DFT results

## baddeleyite (zirconium oxide), O self-interstitial paired with Zr-site Ti, charge -1, spin 1/2, about C1 symmetry, nucleus: O with 3 Zr at 2.06 to 2.12 Å, 4.46 Å from the atom with the most spin
DD-PBE0 on HSE06 geometries results
remark: this charge is never the stable one
isotropic ¹⁷O hyperfine coupling a: -5.25 MHz
axial ¹⁷O hyperfine coupling b (A∥ = a + 2b): -3.31 MHz
quadrupole coupling eQVzz/h of ¹⁷O: -0.77 MHz
net spin on the atom (in its Voronoi cell): 0.019 electrons

## HfO2 [Pca21], Si on Hf's site next to interstitial H, charge 0, spin 1/2, about C1 symmetry, nucleus: O with 1 Si at 1.66 Å and 2 Hf at 2.10 to 2.26 Å, 1.66 Å from the atom with the most spin
HSE06 results
remark: this charge is never the stable one; the electron may be partly the host's own
isotropic ¹⁷O hyperfine coupling a: -38.5 MHz
axial ¹⁷O hyperfine coupling b (A∥ = a + 2b): -8.93 MHz
net spin on the atom (in its Voronoi cell): 0.052 electrons
net s spin on the atom (in its PAW sphere): 0.004 electrons
net p spin on the atom (in its PAW sphere): 0.039 electrons

## cubic magnesia [Fm-3m], Mg-site vacancy paired with Mg-site Ti, charge +1, spin 1/2, about Cs symmetry, nucleus: O with 5 Mg at 2.01 to 2.05 Å, 3.05 Å from the atom with the most spin
HSE06 results
remark: HSE06, which gave the structure, may spread the hole too far
isotropic ¹⁷O hyperfine coupling a: -3.80 MHz
axial ¹⁷O hyperfine coupling b (A∥ = a + 2b): -6.61 MHz
quadrupole coupling eQVzz/h of ¹⁷O: 0.96 MHz
field-gradient asymmetry η: 0.83
net spin on the atom (in its Voronoi cell): 0.038 electrons
net s spin on the atom (in its PAW sphere): 0.001 electrons

## tetragonal SrTiO3 [I4/mcm], Tc on Ti's site, charge +2, spin 1/2, about C1 symmetry, nucleus: O with 1 Tc at 1.88 Å, 1 Ti at 2.10 Å and 2 Sr at 2.75 to 2.76 Å, 1.88 Å from the atom with the most spin
HSE06 results
remark: some of the distortion may be the host's own
isotropic ¹⁷O hyperfine coupling a: -5.85 MHz
axial ¹⁷O hyperfine coupling b (A∥ = a + 2b): -16.0 MHz
net spin on the atom (in its Voronoi cell): 0.095 electrons
net s spin on the atom (in its PAW sphere): 0.001 electrons
net p spin on the atom (in its PAW sphere): 0.069 electrons

## alpha-aluminium oxide [R-3c], Al-site Y paired with Al-site Mg, charge +2, spin 3/2, about C1 symmetry, nucleus: O with 4 Al at 1.88 to 2.06 Å, 2.43 Å from the atom with the most spin
r2SCAN on HSE06 geometries results
remark: in a test radical the isotropic part was over 25% off the all-electron value
isotropic ¹⁷O hyperfine coupling a: -11.1 MHz
axial ¹⁷O hyperfine coupling b (A∥ = a + 2b): -11.5 MHz

## α-quartz silicon dioxide [P3221], Li interstitial paired with Si-site Ga, charge -1, spin 1/2, about C1 symmetry, nucleus: O with 2 Si at 1.60 to 1.61 Å, 3.35 Å from the atom with the most spin
HSE06 results
remark: this charge is never the stable one
isotropic ¹⁷O hyperfine coupling a: -32.1 MHz
axial ¹⁷O hyperfine coupling b (A∥ = a + 2b): -1.96 MHz
quadrupole coupling eQVzz/h of ¹⁷O: -5.65 MHz
field-gradient asymmetry η: 0.14
net spin on the atom (in its Voronoi cell): 0.050 electrons
net s spin on the atom (in its PAW sphere): 0.003 electrons

## rutile germanium oxide, O-site N paired with O-site N, charge -1, spin 1/2, about C1 symmetry, nucleus: O with 3 Ge at 1.85 to 1.91 Å, 2.71 Å from the atom with the most spin
r2SCAN on HSE06 geometries results
remark: in a test radical the isotropic part was over 25% off the all-electron value
isotropic ¹⁷O hyperfine coupling a: -3.22 MHz
axial ¹⁷O hyperfine coupling b (A∥ = a + 2b): -2.69 MHz

## ordered Hf0.5Zr0.5O2 [Pc], Hf-site Y paired with Hf-site Sc, polar orthorhombic phase, Hf and Zr in alternate (001) planes, charge -1, spin 1/2, about C1 symmetry, nucleus: O with 2 Zr at 2.05 to 2.17 Å and 1 Hf at 2.16 Å, 2.82 Å from the atom with the most spin
HSE06 results
remark: this charge is never the stable one
isotropic ¹⁷O hyperfine coupling a: -3.50 MHz
axial ¹⁷O hyperfine coupling b (A∥ = a + 2b): -2.55 MHz
quadrupole coupling eQVzz/h of ¹⁷O: 1.96 MHz
field-gradient asymmetry η: 0.73
net spin on the atom (in its Voronoi cell): 0.013 electrons
net s spin on the atom (in its PAW sphere): 0.001 electrons